| crystal | symmetry | method | result |
|---|---|---|---|
| NiMg5 | C2/m | r²SCAN | nickel 3d occupation number per atom 9.2; mean energy of the filled nickel 3d states measured from the Fermi level -1.60 eV |
| W2AcNaO8 | I-4 | r²SCAN | Vzz(Na) -0.32 ×10²¹ V/m²; Na quadrupolar asymmetry parameter ηQ 0.00; abs(CQ) for Na 0.798 MHz; Na NQR frequency ν_NQR (highest line) 0.399 MHz; Vzz(Ac) -17.1 ×10²¹ V/m²; Ac quadrupolar asymmetry parameter ηQ 0.00 |
| SnPaNa2Te4 | P2/m | r²SCAN+rVV10 | protactinium 6d occupation number per atom 2.6; protactinium 5f occupation number per atom 1.8; DOS-weighted average of E − E_VBM over occupied Pa 5f states -1.31 eV; tin 5s occupation number per atom 1.9; DOS-weighted average of E − E_VBM over occupied Sn 5s states -6.29 eV; tin 5p occupation number per atom 1.8 |
| Mg2TeSe | P4/mmm | r²SCAN | B/G 1.47; vl 4.90 km s⁻¹; shear-wave speed cs 2.93 km s⁻¹; average speed of sound 3.24 km s⁻¹; ΘD 337 K; amorphous limit of the lattice thermal conductivity 0.73 W/m·K |
| C12H11NO3 | P-1 | r²SCAN+rVV10 | formation energy per atom -0.25 eV/atom |
| Au4AgCa2Ge3 | P-4m2 | r²SCAN | imaginary part of the interband dielectric function at 0.5 eV 75; imaginary part of the interband dielectric function at 0.75 eV 44; imaginary part of the interband dielectric function at 1 eV 22; imaginary part of the interband dielectric function at 1.25 eV 16; imaginary part of the interband dielectric function at 1.5 eV 14; imaginary part of the interband dielectric function at 2 eV 16 |
| Fe2NiB | Pnma | r²SCAN | Vzz(B) 0.37 ×10²¹ V/m²; B quadrupolar asymmetry parameter ηQ 0.88; abs(CQ) for B 0.364 MHz; B NQR frequency ν_NQR (highest line) 0.204 MHz |
| Ru2Ca2GeSi | P4mm | r²SCAN | distance between the nearest ruthenium and silicon atoms 2.40 Å; distance between the nearest ruthenium and germanium atoms 2.48 Å; distance between the nearest calcium and ruthenium atoms 2.99 Å |